Computed values

| formula | symmetry | case | theory | remark | result |
|---|---|---|---|---|---|
| Mg4VO5 (magnesium vanadium oxide) | No. 87 | (001)-oriented surface, 4.2 Å thick layer | DFT-PBEsol | not the ground state | vacuum work function 1.95 eV |
| Mg3Al2Se6 (magnesium aluminum selenide) | No. 146 | Cu on the Mg site, 1 in every 9 substituted | DFT (r2SCAN) | - | unit-cell edge length a 7.125 Å; cell parameter along the c axis 19.58 Å; average distance from the impurity site to the 4 nearest atoms 2.416 Å; relative change in mean atomic volume -1.168 % |
| HfCoSi (hafnium cobalt silicide) | No. 62 | Pd on the Co site, 1 in every 8 substituted | vdW-DF-cx | doubtful: it includes the strain energy of another functional's geometry | energy of substitution 0.06 eV |
| La3Pt9AlB2 (lanthanum platinum aluminum boride) | No. 164 | Sr on the La site (6-fold site), 1 in every 6 substituted | hybrid DFT (HSE06) | - | density of states within about 0.4 eV of the Fermi energy 0.153 states/eV per atom |
| zinc-blende Si0.5Ge0.5 | - | Ni on the Si site, 1 in every 27 substituted | r²SCAN+rVV10 | - | calculated highest occupied to lowest unoccupied eigenvalue gap 0.000 eV |
| Zr3Ti2Pt3 intermetallic | No. 193 | neutral Pt vacancy, vs. pure elements, 32 atoms/cell | DFT (r2SCAN) | - | formation energy 4.45 eV |
| Fe5Co2Pd2Ni | P4/mmm | - | DFT-PBEsol | - | density of states within about 0.4 eV of the Fermi energy 0.867 states/eV per atom; spin polarization near the Fermi level -52.24 %; maximum local spin moment 2.807 μB |
| Pb7Se3Te4 | No. 1 | neutral Te vacancy (site 3 of 4), vs. pure elements, 42 atoms/cell | DFT (r2SCAN) | - | formation energy 2.31 eV |
| Ti4IrCo intermetallic | No. 123 | - | DFT-PBEsol | - | lowest zone-center optical phonon frequency (negative if imaginary) 112.0 cm⁻¹ |
| GaAl5P6 (gallium aluminum phosphide) | No. 146 | Pb on the Al site (site 2 of 3), 1 in every 20 substituted | DFT-PBEsol | doubtful: the k-mesh, or the interpolation on it, may be too coarse | total spin magnetic moment of the cell 0.258 μB; maximum local spin moment 0.028 μB |
| TlCdInBr6 | P312 | (11-20) surface, 10.5 Å film | hybrid DFT (HSE06) | - | calculated bandgap 3.96 eV |
| PtCuAl | F-43m | - | OFR2 | doubtful: it includes the strain energy of another functional's geometry | heat of formation -0.44 eV per atom |
| MnRh5Cu2 intermetallic | No. 139 | (100)-oriented surface, 3.8 Å thick layer | DFT-PBEsol | - | density of states within about 0.2 eV of the Fermi energy 1.699 states/eV per atom; spin polarization near the Fermi level 18.54 %; maximum local spin moment 3.255 μB |
| AuZn4Ga intermetallic | No. 123 | (110)-oriented surface, 9.7 Å thick layer | DFT (r2SCAN) | - | vacuum work function 4.33 eV |
| W3MoSe7Te | Pm | neutral Te-on-Se antisite (site 4 of 7), 24-atom cell, from the pure elements | r²SCAN+D3(BJ) | - | formation energy 0.89 eV |
| TiGeN2O | No. 9 | - | DFT-PBEsol | without LO-TO splitting | maximum zone-center phonon frequency (no LO-TO splitting) 875 cm⁻¹ |
| Hf8C2N3 | No. 12 | neutral C vacancy, vs. pure elements, 26 atoms/cell | DFT (r2SCAN) | - | formation energy 1.88 eV |
| Pt2S2SeTe | P21/m | Br substituting for S (site 1 of 2), 1 in 8 | r²SCAN+D3(BJ) | - | energy of substitution 0.55 eV |
| ordered Cd0.5Zn0.5S | No. 122 | - | DFT-PBEsol | - | density ρ 4.602 g/cm3; average nearest-neighbor distance 2.375 Å; unit-cell edge length a 5.618 Å; cell parameter along the c axis 11.06 Å; avg. distance from Cd to its 4 NNs 2.522 Å |
| As2Se3 | No. 164 | 2D sheet, 3 layers thick | PBEsol+D3(BJ) | - | m_e* 0.09 m₀ |
| NbSn2 intermetallic | No. 140 | (101)-oriented surface, 6.5 Å thick layer | DFT-PBEsol | doubtful: the cells may differ in a second way, such as a distortion that only some of them made, so their differences needn't come from the stated change | vacuum work function 4.36 eV |
| HfTa2Nb2C5 (hafnium tantalum niobium carbide) | No. 12 | (010)-oriented surface, 9.0 Å thick layer | DFT (r2SCAN) | - | average nearest-neighbor distance 2.148 Å; film thickness (nucleus to nucleus) 6.826 Å; shortest interatomic distance d_min 2.043 Å |
| NbW3S6Se2 | No. 156 | neutral Nb vacancy, 48 atoms/cell | HSE06+D3(BJ) | - | density of states within about 0.4 eV of the Fermi energy 0.112 states/eV per atom |
| La3In3Ga intermetallic | No. 2 | neutral N in an interstitial position, 28 atoms/cell | DFT (LDA) | - | density of states within about 0.4 eV of the Fermi energy 0.816 states/eV per atom |
| La2PdCu3Al4 intermetallic | No. 115 | Sn on the Al site (site 1 of 3), 1 in every 16 substituted | DFT (r2SCAN) | - | unit-cell edge length a 4.312 Å; cell parameter along the c axis 10.28 Å; average distance from the impurity site to the 4 nearest atoms 2.617 Å; relative change in mean atomic volume 0.890 % |
| VCrFe intermetallic | No. 129 | (100)-oriented surface, 7.1 Å thick layer | DFT-PBEsol | doubtful | density of states within about 0.2 eV of the Fermi energy 0.992 states/eV per atom; spin polarization near the Fermi level -15.20 %; maximum local spin moment 2.501 μB |
| AuAlTe2 (gold aluminum telluride) | No. 122 | - | N12 | - | Hill-averaged shear modulus G_H 20.83 GPa; Hill Young's modulus E_H 55.36 GPa; c11 72.45 GPa; c12 44.84 GPa; c13 45.51 GPa; c33 69.64 GPa |
| BaScSi (barium scandium silicide) | No. 129 | Sb on the Si site, 1 in every 8 substituted | DFT (r2SCAN) | - | unit-cell edge length a 4.867 Å; cell parameter along the c axis 7.527 Å; average distance from the impurity site to the 4 nearest atoms 2.953 Å; relative change in mean atomic volume 1.793 % |
| MgZrRh intermetallic | No. 62 | (001)-oriented surface, 16.3 Å thick layer | PET-MAD-S 1.6 (machine-learned potential) | - | γ_surf 1.99 J m⁻² |
| In5Al2Sb7 | Cm | Cd substituting for In (site 1 of 5), 1 in 15 | DFT (r2SCAN) | - | energy of substitution 0.61 eV |
| MgCd6Se3Te4 | No. 160 | neutral Te vacancy (site 2 of 4), vs. pure elements, 42 atoms/cell | BEEF-vdW | doubtful: it includes the strain energy of another functional's geometry | formation energy 1.87 eV |
| Hf2GeSb | No. 194 | Bi on the Ge site, 1 in every 8 substituted | hybrid DFT (HSE06) | - | density of states within about 0.4 eV of the Fermi energy 0.381 states/eV per atom |